Simulation summary

Crystal	Case	Theory	Remark	Segregation energy from an interstitial site in bulk Ru (negative if bound) [eV]
B at the Σ7 (21-30)[0001] symmetric tilt grain boundary in hcp Ru	most stable interstitial site, one solute atom per 0.61 nm²	DFT (r2SCAN)	this method missed its lab check	-1.95